First-principles data

With r2SCAN+rVV10, we obtain for Sn3Bi2 [P-3m1] a density of 7.33 g/cm³, an energy above competing phases of 5 meV/atom, a cohesive energy of 3.09 eV/atom and a states at Fermi level of 0.05 per eV per atom.